Computed values

Calculations on NiAs-type BaO (uniaxial strain ∥ [1-100]: -2.4%) with WC yield an energy relative to the unstrained cell of 2.838 meV/atom and a uniaxial stress, positive in tension of -1.842 GPa.

Calculations on Hg3 S1 Se1 Te1 (space group Imm2, No. 44) with DFT-LDA yield a volume of 28.7 Å³/atom.

With SevenNet-l3i5 (machine-learned potential), we obtain for Al4 Sb3 Se1 (space group Pmm2, No. 25) (at the lattice parameters of Sc4Sb3Se) (remark: without LO-TO splitting) a top optical phonon of 213 cm-1.

With DFT (PBEsol), we obtain for AuCu I (uniaxial strain ∥ [001]: -1.6%) a density of states within about 0.2 eV of the Fermi level of 0.296 states/eV per atom.

With RS-DDH, we obtain for Ca1 Cs1 I3 (space group Cmcm, No. 63) (at the lattice parameters of CsPbI3) a theoretical band gap of 5.77 eV.

Calculations on O1 Pb4 S7 (space group P1, No. 1) with r2SCAN meta-GGA yield a theoretical band gap of 0.00 eV.

Calculations on Au1 Ru2 Y3 (space group P4/mmm, No. 123) with r2SCAN meta-GGA yield a lattice constant a of 3.438 Å, a lattice constant c of 10.50 Å, a density of 8.909 g/cm³, a mean distance to the nearest neighbour of 2.954 Å, a shortest distance from Y to its first shell of neighbours of 2.911 Å and a longest distance from Y to its first shell of neighbours of 3.438 Å.

Calculations on ordered Cs0.4Li0.6At (space group C2/m, No. 12) with DFT (PBEsol) yield an energy of formation of -1.31 eV/atom.

With r2SCAN meta-GGA, we obtain for ordered Mg0.25Cd0.75S0.5Se0.5 (space group R3m, No. 160) a lowest optical phonon at the zone centre (negative if imaginary) of 51.51 cm⁻¹.

Calculations on Ba1 Ru2 Sn1 (space group R-3m, No. 166) with DFT (PBEsol) yield a lowest optical phonon at the zone centre (negative if imaginary) of 47.94 cm⁻¹.

With r2SCAN meta-GGA, we obtain for Al2 Fe1 Rh3 (space group P4/mmm, No. 123) (uniaxial strain ∥ [100]: -3%) a lowest optical phonon at the zone centre (negative if imaginary) of 118.7 cm⁻¹.

Calculations on Br2 H1 La1 (space group P63/mmc, No. 194) with rVV10 (remark: without LO-TO splitting) yield a top optical phonon of 997 cm-1.

Calculations on Ni1 Ti1 (space group Pnma, No. 62) with r2SCAN meta-GGA yield an energy of formation of -0.41 eV/atom. In experiments on Ni1 Ti1 (phase not stated), the formation enthalpy is -15.9 kcal/mol (298 K).

Calculations on ordered WS0.25Se1.75 (space group P3m1, No. 156) with rVV10 yield a volume of 21.1 Å³/atom.

Calculations on Pb1 Te1 (space group P63/mmc, No. 194) (ε = +1.6% along [11-20], all other strain components zero) with r2SCAN meta-GGA yield a theoretical smallest direct gap of 0.486 eV. When unstrained Pb1 Te1 (rocksalt, Fm-3m) is measured, the smallest direct gap is 0.32 eV (300 K).

Calculations on wurtzite CdSe (space group P63mc) (+1% biaxial strain in the (10-10) plane) with r²SCAN0 yield a theoretical band gap of 2.41 eV. Experimentally, CdSe (P63mc) has a band gap of 1.75 eV (n-type).

With HSE06 hybrid DFT, we obtain for Al1 Mn1 Si1 (space group I4mm, No. 107) an elastic constant C33 of 312.1 GPa, an elastic constant C44 of 218.3 GPa, a Poisson's ratio (Hill average) of 0.177, a longitudinal speed of sound in a polycrystal of 8.860 km/s, a transverse speed of sound in a polycrystal of 5.551 km/s and an elastic Debye temperature of 800.9 K.

Calculations on Ba2 Ge1 Li3 (space group R-3m, No. 166) with HSE06 hybrid DFT (remark: doubtful: it relaxed to a cell whose proportions differ from the given one's by over 8%) yield a density of states within about 0.2 eV of the Fermi level of 0.847 states/eV per atom, an elastic constant C11 of 34.24 GPa, an elastic constant C12 of 13.12 GPa, an elastic constant C13 of 10.47 GPa, an elastic constant C33 of 22.81 GPa and an elastic constant C44 of 0.51 GPa.

With DFT (PBEsol), we obtain for S1 Se1 Si1 (space group Cc, No. 9) a highest zone-centre vibration of the computed cell of 515.1 cm⁻¹.

With r²SCAN+rVV10, we obtain for ZrTa3Al2C2 (space group P3m1) a density of states within about 0.2 eV of the Fermi level of 0.320 states/eV per atom.

Calculations on ordered RbCl0.2I0.8 (space group Immm, No. 71) with PET-MAD-S 1.6 (machine-learned potential) yield a lowest optical phonon at the zone centre (negative if imaginary) of 19.03 cm⁻¹.

With HSE06 hybrid DFT, we obtain for antiperovskite Sr3PbO (space group Pm-3m, No. 221) (remark: without LO-TO splitting) a top optical phonon of 236 cm-1.

Calculations on In1 Sc2 Zr1 (space group P4/mmm, No. 123) with r2SCAN meta-GGA yield a volume of 23.1 Å³/atom.

With HSE06 hybrid DFT, we obtain for LaPdSi (space group P-6m2) (+2.4% uniaxial strain along [1-100], other dimensions held) a density of states within about 0.2 eV of the Fermi level of 0.595 states/eV per atom, a mean Fermi velocity of 4.829 10⁵ m/s, an energy relative to the unstrained cell of 6.245 meV/atom and a uniaxial stress, positive in tension of 3.383 GPa.

With MACE-MPA-0 (machine-learned potential), we obtain for Al1 Cu1 Ni1 Zr1 (space group F-43m, No. 216) a shear modulus (Hill average) of 49.70 GPa, a Young's modulus (Hill average) of 133.7 GPa, an elastic constant C11 of 189.8 GPa, an elastic constant C12 of 120.6 GPa, an elastic constant C44 of 63.37 GPa and a Poisson's ratio (Hill average) of 0.345.

With DFT (PBEsol), we obtain for A15 Cr3Si a density of states within about 0.2 eV of the Fermi level of 0.667 states/eV per atom.

With DFT (PBEsol), we obtain for Pt5Ag (space group Cmmm) a density of states within about 0.2 eV of the Fermi level of 1.134 states/eV per atom, a shear modulus (Hill average) of 76.07 GPa, a Young's modulus (Hill average) of 207.6 GPa, a Poisson's ratio (Hill average) of 0.365, a longitudinal speed of sound in a polycrystal of 4.254 km/s and a transverse speed of sound in a polycrystal of 1.964 km/s.

With SOGGA, we obtain for As1 In4 N1 P1 Sb1 (space group Cm, No. 8) (uniaxial strain ∥ [010]: +1.5%) (remark: without LO-TO splitting) a top optical phonon of 496 cm-1.

With DFT (PBEsol), we obtain for As2 B3 In1 P2 (space group Cm, No. 8) a density of states within about 0.2 eV of the Fermi level of 0.038 states/eV per atom.

Calculations on Ir1 Li1 S2 (space group R-3m, No. 166) with DFT (PBEsol) yield a lowest optical phonon at the zone centre (negative if imaginary) of 98.79 cm⁻¹.

Calculations on As1 Ca1 Cd1 Sb1 Sr1 (space group Cmc21, No. 36) (uniaxial strain ∥ [100]: -1%) with r2SCAN meta-GGA yield a volume of 29.5 Å³/atom.

With SevenNet-0 (machine-learned potential), we obtain for Cu1 Ir2 Nb1 (space group P4/mmm, No. 123) a volume of 14.8 Å³/atom.